Within MACE-MPA-0 (machine-learned potential), LaPtGa2 in Cmcm is found to have a Hill-averaged shear modulus G_H of 31.01 GPa, a polycrystalline Young's modulus (Hill) of 82.44 GPa, a Hill-averaged Poisson ratio of 0.329, a longitudinal wave speed c_L in a polycrystal of 3.666 km s⁻¹, a speed of sound (shear waves, polycrystal) of 1.849 km s⁻¹ and a Θ_D (elastic) of 221.4 K.
The (110) facet of orthorhombic Al1 As1 Ga1 N1 in P2221, No. 17 (10.7 Å film) was studied in HSE06, where its ionisation energy equals 5.17 eV.